DFT results

At the DD-PBE0 on HSE06 geometries level, the point defect Zn_Al in wurtzite aluminum nitride (charge 0, spin 1/2, about C3v symmetry, nucleus: Zn with 4 N at 1.97 to 2.23 Å, part of the defect, 2.23 Å from the atom with the most spin) shows a ⁶⁷Zn quadrupolar coupling constant CQ of 55.1 MHz and an integrated spin magnetization in the atom's Voronoi volume of 0.047 electrons. At the r2SCAN on HSE06 geometries level, a nearest-neighbor Zn_Ga–V_N pair in wurtzite gallium nitride (charge +1, spin 1/2, about Cs symmetry, nucleus: Zn with 3 N at 1.95 to 1.96 Å, part of the defect, 3.5 Å from the atom with the most spin) (remark: this charge is never the stable one) shows a ⁶⁷Zn quadrupolar coupling constant CQ of 65.6 MHz and an integrated spin magnetization in the atom's Voronoi volume of 0.081 electrons. At the r2SCAN on HSE06 geometries level, a nearest-neighbor Cu_Zn–Li_Zn pair in wurtzite zinc oxide [P63mc] (charge -1, spin 1/2, about Cs symmetry, nucleus: Zn with 4 O at 1.95 to 1.98 Å, 3.25 Å from the atom with the most spin) shows a ⁶⁷Zn quadrupolar coupling constant CQ of -1.12 MHz and an integrated spin magnetization in the atom's Voronoi volume of 0.003 electrons.